Relaxed structures from a DFT study of the aqueous equilibrium [Mo(OH)4(H2O)2] + C2H2O4 ⇌ [Mo(C2O4)(OH)2(H2O)2] + 2 H2O; ligand, in any protonation state: oxalate

They can include metastable forms and fragments. Learned potentials proposed many of the starting structures.

A dissolved species (2 C, 6 H, 1 Mo and 8 O atoms, triplet), relaxed in B3LYP-D4 in a continuum of water:
17
pbc="F F F"
Mo 0.298 -0.2 -0.47
O -0.113 1.37 0.812
C -1.168 2.092 0.566
O -1.512 3.075 1.201
C -1.994 1.584 -0.66
O -1.469 0.552 -1.242
O -3.029 2.142 -0.995
O -0.797 -1.147 1.262
O -0.02 -1.911 -1.255
O 1.328 0.766 -1.735
O 2.12 -0.859 0.508
H -0.648 -2.096 1.406
H -0.695 -0.717 2.128
H 0.471 -2.668 -0.89
H 2.297 0.673 -1.707
H 2.894 -1.046 -0.053
H 2.039 -1.61 1.123

A dissolved species (2 C, 4 H, 1 Mo and 7 O atoms, triplet), relaxed in B3LYP-D4 in a continuum of water:
14
pbc="F F F"
Mo 0.06 0.177 -0.502
O 0.081 -0.122 1.466
C -0.184 -1.335 1.92
O -0.205 -1.636 3.093
C -0.472 -2.363 0.779
O -0.398 -1.838 -0.404
O -0.734 -3.526 1.037
O 1.581 -0.082 -1.584
O -1.539 0.611 -1.399
O 0.597 2.269 -0.3
H 2.162 0.685 -1.745
H -1.726 1.56 -1.523
H 0.03 2.816 0.272
H 0.747 2.785 -1.111

A dissolved species (2 C, 6 H, 1 Mo and 8 O atoms, triplet), relaxed in B3LYP-D4 in a continuum of water:
17
pbc="F F F"
Mo 0.106 -1.094 0.357
O -0.356 0.519 -0.88
C -0.124 1.763 -0.735
O 0.457 2.324 0.202
C -0.647 2.658 -1.891
O -0.419 3.948 -1.704
O -1.21 2.228 -2.872
O 0.613 -2.801 1.607
O 1.006 -0.007 1.627
O 1.082 -1.889 -1.079
O -1.759 -1.436 0.584
H 0.047 4.067 -0.849
H 0.146 -3.635 1.428
H 0.557 -2.659 2.568
H 0.979 0.944 1.372
H 1.514 -2.741 -0.893
H -1.991 -2.189 1.156

A dissolved species (2 C, 8 H, 1 Mo and 9 O atoms, triplet), relaxed in B3LYP-D4 in a continuum of water:
20
pbc="F F F"
Mo 0.127 -0.255 -0.806
O -0.456 0.648 0.98
C -1.11 1.731 1.195
O -1.564 2.517 0.367
C -1.313 2.021 2.708
O -0.783 1.122 3.523
O -1.909 2.994 3.11
O 1.14 -1.909 0.46
O 1.936 0.44 -0.56
O -1.298 -1.574 -0.605
O 0.734 -1.256 -2.646
O -0.686 1.09 -1.877
H -0.352 0.423 2.986
H 2.106 -1.97 0.39
H 0.797 -2.811 0.354
H 2.604 0.153 -1.204
H -1.336 -2.285 -1.266
H 1.159 -2.125 -2.541
H 1.313 -0.744 -3.237
H -1.109 1.789 -1.33

A dissolved species (2 C, 6 H, 1 Mo and 8 O atoms, singlet), relaxed in B3LYP-D4 in a continuum of water:
17
pbc="F F F"
Mo -0.533 0.415 0.577
O -0.122 1.3 -1.264
C 1.062 1.811 -1.398
O 1.448 2.449 -2.369
C 2.022 1.544 -0.192
O 1.494 0.855 0.771
O 3.171 1.966 -0.209
O -0.417 -1.117 2.072
O 0.433 -1.443 -0.598
O -2.286 -0.585 -0.179
O -1.337 1.59 1.468
H -0.108 -2.248 -0.627
H -0.912 -1.95 1.987
H -2.494 -1.495 0.092
H -2.527 -0.505 -1.117
H 0.428 -1.327 2.505
H 0.676 -1.262 -1.521

A dissolved species (2 C, 4 H, 1 Mo and 7 O atoms, singlet), relaxed in B3LYP-D4 in a continuum of water:
14
pbc="F F F"
Mo 0.475 -0.136 0.685
O -0.685 -1.449 -0.413
C -1.948 -1.157 -0.519
O -2.799 -1.881 -1.01
C -2.313 0.26 0.027
O -1.295 0.919 0.496
O -3.46 0.676 -0.021
O 1.381 1.743 0.449
O 2.044 -0.847 -0.516
O 0.721 -0.666 2.252
H 0.89 2.582 0.485
H 2.227 1.901 -0.005
H 1.966 -1.632 -1.085
H 2.797 -0.314 -0.825

A dissolved species (2 C, 8 H, 1 Mo and 9 O atoms, singlet), relaxed in B3LYP-D4 in a continuum of water:
20
pbc="F F F"
Mo -0.285 -0.832 0.814
O 0.541 1.006 1.25
C 1.516 1.811 1.004
O 2.174 2.377 1.882
C 1.833 2.12 -0.49
O 1.881 1.128 -1.287
O 2.021 3.31 -0.795
O -0.899 0.351 -1.167
O 0.061 -1.726 2.19
O -1.331 -2.344 -0.275
O 1.43 -1.214 -0.37
O -2.153 -0.002 1.42
H -1.346 -0.159 -1.862
H -0.094 0.721 -1.581
H -0.931 -2.752 -1.061
H -2.288 -2.281 -0.438
H 1.752 -0.328 -0.768
H 1.335 -1.848 -1.1
H -2.992 -0.282 1.018
H -2.226 0.947 1.618

A dissolved species (2 C, 6 H, 1 Mo and 8 O atoms, singlet), relaxed in B3LYP-D4 in a continuum of water:
17
pbc="F F F"
Mo 0.332 0.7 -0.449
O -1.358 -0.168 -1.306
C -1.2 -1.356 -1.799
O -2.054 -1.984 -2.411
C 0.213 -1.979 -1.546
O 1.026 -1.216 -0.885
O 0.476 -3.104 -1.954
O -0.524 -0.539 1.426
O 1.862 1.027 1.032
O -0.859 2.139 0.598
O 0.976 1.698 -1.636
H -0.369 -0.143 2.298
H -0.2 -1.452 1.497
H 2.492 0.321 1.252
H 1.657 1.493 1.861
H -0.642 2.425 1.502
H -1.828 2.136 0.521

A dissolved species with 12 outer waters (2 C, 30 H, 1 Mo and 20 O atoms, singlet), relaxed in B3LYP-D4 in a continuum of water:
53
pbc="F F F"
Mo 0.428 0.88 -0.874
O -0.989 -0.113 -2.076
C -0.591 -1.191 -2.672
O -1.263 -1.87 -3.437
C 0.881 -1.584 -2.342
O 1.514 -0.747 -1.601
O 1.373 -2.631 -2.772
O -0.306 -0.825 0.635
O 1.809 1.099 0.744
O -1.027 1.861 0.355
O 0.905 2.198 -1.801
H -0.347 -0.49 1.544
H 0.189 -1.695 0.69
H 2.489 0.369 0.859
H 1.411 1.34 1.617
H -0.759 1.956 1.305
H -1.998 1.613 0.31
O -3.557 1.145 0.155
H -3.481 0.15 0.205
H -4.157 1.414 0.867
O -3.002 -1.468 0.13
H -2.043 -1.325 0.289
H -3.318 -2.005 0.891
O 0.293 2.195 2.662
H 0.564 3.148 2.537
H 0.092 2.072 3.602
O -3.239 1.461 -2.642
H -3.539 1.501 -1.713
H -2.459 0.871 -2.581
O 3.651 -0.788 0.912
H 3.767 -1.145 1.805
H 3.509 -1.575 0.338
O 1.05 4.659 1.908
H 0.369 4.776 1.206
H 1.856 4.378 1.416
O 0.881 -3.191 0.813
H 1.068 -3.42 1.736
H 1.755 -3.221 0.356
O -0.854 4.66 -0.139
H -1.71 5.052 0.093
H -0.995 3.692 -0.075
O 3.171 3.581 0.444
H 2.79 2.677 0.469
H 4.004 3.512 0.935
O 3.208 -3.071 -0.66
H 3.811 -3.825 -0.735
H 2.761 -2.984 -1.531
O -3.975 -3.01 2.237
H -4.407 -2.467 2.916
H -3.274 -3.481 2.714
O 0.202 -4.756 -4.178
H 0.925 -5.4 -4.178
H 0.562 -3.982 -3.693

A dissolved species with 12 outer waters (2 C, 30 H, 1 Mo and 20 O atoms, singlet), relaxed in B3LYP-D4 in a continuum of water:
53
pbc="F F F"
Mo 0.67 -0.292 -0.303
O -0.621 -1.358 -1.571
C -0.07 -2.267 -2.295
O -0.643 -2.922 -3.167
C 1.445 -2.516 -2.003
O 1.952 -1.731 -1.107
O 2.056 -3.393 -2.601
O 0.128 -2.012 1.08
O 2.067 0.049 1.301
O -0.916 0.534 0.885
O 0.949 1.152 -1.163
H -0.011 -1.772 2.03
H 0.777 -2.767 1.095
H 2.857 0.605 1.052
H 1.732 0.419 2.156
H -0.712 1.381 1.353
H -1.79 0.648 0.411
O -2.937 0.656 -3.08
H -2.013 0.924 -3.31
H -3.023 -0.287 -3.365
O 1.091 1.063 3.625
H 0.624 1.838 3.226
H 1.715 1.416 4.276
O 3.976 1.786 0.624
H 4.541 2.051 1.366
H 3.334 2.524 0.508
O -0.352 1.398 -3.66
H 0.134 1.378 -2.809
H -0.276 2.313 -3.97
O -3.228 0.717 -0.39
H -3.121 0.714 -1.379
H -3.732 1.52 -0.189
O 1.761 3.417 0.179
H 1.439 2.732 -0.451
H 1.783 4.248 -0.318
O 1.952 -3.351 4.017
H 1.275 -2.634 3.996
H 2.761 -2.925 4.336
O -3.153 -1.978 -3.847
H -2.285 -2.363 -3.574
H -3.812 -2.439 -3.306
O -0.145 2.866 2.062
H -0.767 3.581 2.262
H 0.512 3.226 1.416
O 1.906 -4.019 1.355
H 2.739 -3.778 0.922
H 2.047 -3.829 2.316
O -0.013 -1.413 3.727
H 0.306 -0.481 3.808
H -0.846 -1.461 4.22
O -4.797 2.28 -4.299
H -5.135 2.852 -3.594
H -4.129 1.703 -3.854

A dissolved species with 12 outer waters (2 C, 30 H, 1 Mo and 20 O atoms, triplet), relaxed in B3LYP-D4 in a continuum of water:
53
pbc="F F F"
Mo 0.408 -0.417 -1.229
O -0.564 1.38 -0.819
C -1.667 1.647 -1.449
O -2.345 2.654 -1.299
C -2.079 0.533 -2.455
O -1.259 -0.458 -2.489
O -3.101 0.645 -3.127
O -0.828 -0.909 0.534
O 0.536 -2.334 -1.376
O 1.517 0.259 -2.622
O 2.094 -0.258 0.064
H -0.57 -1.791 0.891
H -0.731 -0.277 1.309
H 0.712 -2.816 -0.535
H 2.474 0.325 -2.454
H 2.937 -0.679 -0.313
H 1.988 -0.583 1.006
O -1.921 4.308 0.948
H -2.079 3.782 0.133
H -1.021 4.031 1.215
O 3.103 2.346 0.628
H 3.745 2.232 1.345
H 2.82 1.435 0.398
O -3.677 3.274 2.762
H -4.003 4.013 3.297
H -3.038 3.68 2.12
O -0.361 0.647 2.631
H -1.119 0.863 3.233
H -0.045 1.506 2.256
O 0.535 -3.172 1.27
H 1.059 -2.617 1.89
H 0.267 -3.964 1.759
O 2.883 -2.932 -2.781
H 3.053 -3.883 -2.704
H 2.004 -2.794 -2.36
O 0.466 2.865 1.277
H 1.444 2.834 1.16
H 0.121 2.423 0.47
O 4.202 -1.286 -1.059
H 4.782 -1.785 -0.465
H 3.823 -1.954 -1.688
O -2.499 1.269 4.186
H -2.247 1.619 5.054
H -2.931 2.029 3.716
O 1.715 -1.064 2.564
H 0.983 -0.44 2.803
H 2.424 -0.928 3.209
O -1.147 -3.808 -3.018
H -0.552 -3.291 -2.427
H -0.861 -4.726 -2.905
O -3.63 -1.494 -4.871
H -4.373 -1.196 -5.417
H -3.449 -0.74 -4.267

A dissolved species with 12 outer waters (2 C, 30 H, 1 Mo and 20 O atoms, triplet), relaxed in B3LYP-D4 in a continuum of water:
53
pbc="F F F"
Mo -0.531 -0.057 -0.837
O -0.565 1.529 0.52
C -1.494 2.422 0.389
O -1.593 3.44 1.063
C -2.519 2.098 -0.742
O -2.252 1 -1.377
O -3.462 2.842 -0.967
O -1.605 -0.9 0.855
O -1.066 -1.629 -1.797
O 0.496 0.935 -2.122
O 1.287 -0.928 -0.217
H -2.179 -1.696 0.69
H -1.087 -1.081 1.698
H -0.672 -2.476 -1.52
H 1.447 0.732 -2.162
H 1.961 -0.278 0.162
H 1.266 -1.752 0.355
O -0.166 -1.415 3.016
H 0.355 -0.577 3.044
H 0.413 -2.066 2.56
O 2.381 3.441 0.163
H 1.88 3.693 0.972
H 1.731 3.551 -0.57
O 0.844 3.953 2.476
H 1.017 3.06 2.834
H -0.031 3.851 2.044
O 1.134 -3.115 1.251
H 1.929 -3.659 1.351
H 0.442 -3.698 0.832
O -0.828 -4.582 0.141
H -1.68 -4.086 0.195
H -0.707 -4.784 -0.799
O 2.93 0.843 0.774
H 3.901 0.682 0.734
H 2.773 1.777 0.472
O 1.019 1.072 2.778
H 0.37 1.259 2.066
H 1.846 0.929 2.265
O -3.719 -2.218 -2.146
H -2.767 -1.961 -2.182
H -3.829 -2.888 -2.838
O 0.448 3.658 -1.838
H 0.736 4.076 -2.664
H 0.399 2.694 -2.041
O 5.645 0.373 0.681
H 5.906 -0.166 -0.083
H 5.962 -0.126 1.45
O -3.112 -3.057 0.347
H -3.501 -2.849 -0.541
H -3.851 -3.279 0.933
O -2.673 0.663 -4.146
H -2.045 -0.048 -4.343
H -2.585 0.796 -3.18
